| Crystal | Symmetry | Case | Method | Result |
|---|---|---|---|---|
| monoclinic ordered CdS₀.₂₅Te₀.₇₅ | C2/m, monoclinic | - | r2SCAN meta-GGA | density 6.831 g/cm³; mean distance to the nearest neighbour 2.856 Å; lattice constant a 14.00 Å; lattice constant b 4.177 Å; lattice constant c 7.304 Å; β of the conventional cell 100.3 ° |
| monoclinic Cu₂ZnGeSeS₂Te | Cm, monoclinic | - | r2SCAN meta-GGA | density 5.215 g/cm³; mean distance to the nearest neighbour 2.346 Å; lattice constant a 7.911 Å; lattice constant b 7.754 Å; lattice constant c 6.802 Å; β of the conventional cell 125.1 ° |
| monoclinic GeNbSi₂C₃Sn | Cm, monoclinic | - | r2SCAN meta-GGA | density 5.119 g/cm³; mean distance to the nearest neighbour 1.989 Å; lattice constant a 6.195 Å; lattice constant b 6.982 Å; lattice constant c 5.974 Å; β of the conventional cell 109.0 ° |
| TaMo3Au2 | Amm2 | - | r2SCAN meta-GGA | density 14.50 g/cm³; mean distance to the nearest neighbour 2.731 Å; lattice constant a 3.338 Å; lattice constant b 4.331 Å; lattice constant c 13.66 Å; mean distance from Ta to its 12 nearest neighbours 2.892 Å |
| LuAt3 | Cmcm | - | r²SCAN+D3(BJ) | density 7.923 g/cm³; mean distance to the nearest neighbour 3.098 Å; lattice constant a 4.023 Å; lattice constant b 14.25 Å; lattice constant c 11.78 Å; mean distance from the Lu site to its 8 nearest neighbours 3.330 Å |
| tetragonal Mg₂AsCl | P4/mmm, tetragonal | - | r2SCAN meta-GGA | density 3.277 g/cm³; mean distance to the nearest neighbour 2.592 Å; lattice constant a 3.942 Å; lattice constant c 5.183 Å; mean distance from the Mg site to its 6 nearest neighbours 2.722 Å |
| monoclinic NaLiZrSe₃ | C2/m, monoclinic | - | r2SCAN meta-GGA | density 4.413 g/cm³; mean distance to the nearest neighbour 2.743 Å; lattice constant a 6.870 Å; lattice constant b 11.72 Å; lattice constant c 7.049 Å; β of the conventional cell 108.3 ° |
| CuNiH3 | Pm-3m | - | r2SCAN meta-GGA | density 6.388 g/cm³; mean distance to the nearest neighbour 1.729 Å; lattice constant a 3.193 Å; mean distance from the Cu site to its 12 nearest neighbours 2.258 Å |
| monoclinic TaTiHf₂Nb₂Si₄ | P2/m, monoclinic | - | r2SCAN meta-GGA | density 9.001 g/cm³; mean distance to the nearest neighbour 2.548 Å; lattice constant a 6.745 Å; lattice constant b 3.576 Å; lattice constant c 6.761 Å; β of the conventional cell 90.62 ° |
| orthorhombic LaCu₂Pt₃ | Cmmm, orthorhombic | - | r2SCAN meta-GGA | density 13.57 g/cm³; mean distance to the nearest neighbour 2.677 Å; lattice constant a 5.120 Å; lattice constant b 9.397 Å; lattice constant c 4.330 Å; mean distance from the Cu site to its 8 nearest neighbours 2.614 Å |
| rhombohedral NbAgCoNi₃ | R3m, rhombohedral | - | DFT (PBEsol) | density 9.874 g/cm³; mean distance to the nearest neighbour 2.477 Å; lattice constant a 4.688 Å; lattice constant c 11.55 Å; mean distance from Co to its 6 nearest neighbours 2.354 Å; mean distance from Ni to its 6 nearest neighbours 2.347 Å |
| cubic Sr₂LuAsO₆ | Fm3̄m, cubic | - | r2SCAN meta-GGA | density 6.846 g/cm³; mean distance to the nearest neighbour 2.063 Å; lattice constant a 7.967 Å; mean distance from Sr to its 12 nearest neighbours 2.821 Å |
| cubic Ta₂WRu | F4̄3m, cubic | - | r2SCAN meta-GGA | density 16.56 g/cm³; mean distance to the nearest neighbour 2.762 Å; lattice constant a 6.378 Å; mean distance from the Ru site to its 8 nearest neighbours 2.762 Å |
| cubic ScLaNi₄ | F4̄3m, cubic | - | r2SCAN meta-GGA | density 7.795 g/cm³; mean distance to the nearest neighbour 2.632 Å; lattice constant a 7.092 Å; mean distance from the Sc site to its 16 nearest neighbours 2.971 Å |
| monoclinic Rb₂SBr₄I₂ | C2/m, monoclinic | - | r2SCAN meta-GGA | density 4.072 g/cm³; mean distance to the nearest neighbour 2.833 Å; lattice constant a 13.10 Å; lattice constant b 7.713 Å; lattice constant c 7.733 Å; β of the conventional cell 125.8 ° |
| AgAuCd2Ga2Te6 | P1 | - | r2SCAN meta-GGA | density 6.195 g/cm³; mean distance to the nearest neighbour 2.682 Å; lattice constant a 7.755 Å; lattice constant b 7.761 Å; lattice constant c 7.826 Å; mean distance from Ag to its 4 nearest neighbours 2.773 Å |
| rhombohedral CuSnSbTe | R3m, rhombohedral | - | r2SCAN meta-GGA | density 5.958 g/cm³; mean distance to the nearest neighbour 2.639 Å; lattice constant a 4.390 Å; lattice constant c 21.62 Å; mean distance from the Sb site to its first shell of neighbours 2.587 Å |
| rhombohedral ordered CdS₀.₄Se₀.₆ | R3̄m, rhombohedral | - | r2SCAN meta-GGA | density 6.553 g/cm³; mean distance to the nearest neighbour 2.790 Å; lattice constant a 3.955 Å; lattice constant c 48.44 Å; mean distance from the Cd site to its 6 nearest neighbours 2.797 Å |
| triclinic NaAlP₂Se₄S₂ | P1, triclinic | - | HSE06+D3 | density 3.473 g/cm³; mean distance to the nearest neighbour 2.224 Å; lattice constant a 6.267 Å; lattice constant b 6.303 Å; lattice constant c 7.137 Å; mean distance from Se to its nearest neighbour 2.195 Å |
| monoclinic InPS | P2₁/m, monoclinic | - | r2SCAN meta-GGA | density 4.760 g/cm³; mean distance to the nearest neighbour 2.504 Å; lattice constant a 3.981 Å; lattice constant b 3.689 Å; lattice constant c 8.485 Å; β of the conventional cell 95.25 ° |
| monoclinic GeTiO₄ | P2₁/c, monoclinic | - | r2SCAN meta-GGA | density 5.176 g/cm³; mean distance to the nearest neighbour 1.895 Å; lattice constant a 5.374 Å; lattice constant b 4.491 Å; lattice constant c 5.347 Å; β of the conventional cell 113.5 ° |
| cubic Gd₃AlC | Pm3̄m, cubic | (001) in-plane biaxial strain of -3.6% | DFT (PBEsol) | density 7.755 g/cm³; mean distance to the nearest neighbour 2.569 Å; shortest distance from Gd to its first shell of neighbours 2.349 Å; longest distance from Gd to its first shell of neighbours 2.478 Å; strain normal to the (001) plane 1.722 % |
| monoclinic NaAgO₂ | C2/c, monoclinic | - | r2SCAN meta-GGA | density 4.562 g/cm³; mean distance to the nearest neighbour 2.092 Å; lattice constant a 6.222 Å; lattice constant b 7.082 Å; lattice constant c 5.745 Å; β of the conventional cell 110.5 ° |
| tetragonal Cs₂GaCl₅ | I4mm, tetragonal | - | r2SCAN meta-GGA | density 3.065 g/cm³; mean distance to the nearest neighbour 2.620 Å; lattice constant a 7.555 Å; lattice constant c 9.736 Å; mean distance from the Ga site to its 5 nearest neighbours 2.309 Å |
| monoclinic NaLuAs₂O₇ | C2, monoclinic | - | r2SCAN meta-GGA | density 4.971 g/cm³; mean distance to the nearest neighbour 1.779 Å; lattice constant a 7.072 Å; lattice constant b 9.025 Å; lattice constant c 4.923 Å; β of the conventional cell 102.1 ° |
| rhombohedral tantalum arsenide | R3m, rhombohedral | - | r2SCAN meta-GGA | density 12.07 g/cm³; mean distance to the nearest neighbour 2.610 Å; lattice constant a 3.433 Å; lattice constant c 20.69 Å; mean distance from the Ta site to its 6 nearest neighbours 2.627 Å |
| NaGaGe | P63/mmc | - | HSE06 hybrid DFT | density 3.831 g/cm³; mean distance to the nearest neighbour 2.737 Å; lattice constant a 4.184 Å; lattice constant c 9.455 Å; mean distance from the Ge site to its 3 nearest neighbours 2.415 Å |
| hexagonal HfVP | P6̄2m, hexagonal | - | DFT (PBEsol) | density 9.862 g/cm³; mean distance to the nearest neighbour 2.508 Å; lattice constant a 6.635 Å; lattice constant c 3.451 Å; mean distance from the Hf site to its 11 nearest neighbours 2.793 Å |
| tetragonal ordered ZnGe₀.₅Si₀.₅Sb₂ | I4̄2m, tetragonal | - | r2SCAN meta-GGA | density 5.335 g/cm³; mean distance to the nearest neighbour 2.616 Å; lattice constant a 6.065 Å; lattice constant c 12.16 Å; mean distance from the Sb site to its 4 nearest neighbours 2.629 Å |
| trigonal Mg₄Bi | P3̄m1, trigonal | - | r2SCAN meta-GGA | density 4.104 g/cm³; mean distance to the nearest neighbour 3.159 Å; lattice constant a 3.361 Å; lattice constant c 12.66 Å; mean distance from the Mg site to its 12 nearest neighbours 3.267 Å |
| orthorhombic LaYAuGe | Amm2, orthorhombic | - | DFT (PBEsol) | density 8.262 g/cm³; mean distance to the nearest neighbour 2.927 Å; lattice constant a 4.347 Å; lattice constant b 4.151 Å; lattice constant c 11.08 Å; mean distance from the Au site to its 3 nearest neighbours 2.883 Å |
| orthorhombic InSbS₃ | Cmc2₁, orthorhombic | - | r²SCAN+D3(BJ) | density 4.661 g/cm³; mean distance to the nearest neighbour 2.583 Å; lattice constant a 3.782 Å; lattice constant b 19.02 Å; lattice constant c 6.590 Å; mean distance from the Sb site to its 3 nearest neighbours 2.564 Å |